Simulation summary

ferroelectric LiO3Ta, Re_{Ta} by r2SCAN => net atomic charge of Re from Bader analysis, defect charge state +2 3.15 e, net atomic charge of Re from Bader analysis, defect charge state +1 2.91 e, net atomic charge of Re from Bader analysis, defect charge state 0 2.63 e, net atomic charge of Re from Bader analysis, defect charge state -1 2.34 e, net atomic charge of Re from Bader analysis, defect charge state -2 2.13 e, net atomic charge of Re from Bader analysis, defect charge state -4 1.83 e